compound	method	remark	reaction energy E_rxn, non-interacting separate adsorbates [eV]
the reaction AlH2I* → AlH2* + I* on Al-terminated Al3Ti(110)	RPBE//rev-vdW-DF2	this method puts whole depositions too far uphill	0.18